Computed values

orthorhombic Cu₃NbS₂Te₂ (space group #35), I at the Te position, 1 of 8 replaced by HSE06 -> calculated widest band gap in the vicinity of the Fermi level 0.913 eV, calculated energy of the lowest unoccupied state relative to the highest occupied state 0.744 eV, net spin magnetisation per cell 0.999 μ_B, largest atomic spin magnetic moment 0.554 μ_B
Cd3Zn2S2Se3 (space group R3m), (11-20) surface, 4.1 Å film by r²SCAN -> CBM depth below vacuum 3.56 eV
Al4Hf2ZrC6 (space group R-3m) by BLYP -> density of states N(E) averaged over approximately EF ± 0.4 eV 0.132 states/eV per atom
tetragonal In₄As₃Sb (space group #115), Sn at the As position (site 2 of 2), 1 of 12 replaced by r²SCAN -> substitution energy 1.46 eV
K2CeCuAgS4 (space group Cm) by r²SCAN -> density ρ 4.030 g/cm^3, mean nearest-neighbor separation 2.631 Å, cell parameter a 14.90 Å, b 4.020 Å, c 7.621 Å, conventional unit-cell parameter β 110.7 degrees
cubic PtSbTe (0 0 1) surface (space group #198), d_slab = 13.1 Å by PBEsol -> density of states N(E) averaged over approximately EF ± 0.2 eV 0.355 states/eV per atom
cubic Ni₄CuIn (space group #216), neutral interstitial O, 24-atom host supercell by BLYP (remark: not the ground state; doubtful) -> density of states N(E) averaged over approximately EF ± 0.4 eV 0.931 states/eV per atom
Ba2PbF6 (space group Immm) by AM05 (remark: doubtful: it includes the strain energy of another functional's geometry) -> enthalpy of formation -3.29 eV atom⁻¹